Calculated properties

SnPd5Ca2Ge2 [P4/mbm] was studied in DFT-r2SCAN, where its real relative permittivity (n² − k²) at 633 nm equals -8.2 and its Im(ε) at 633 nm equals 13.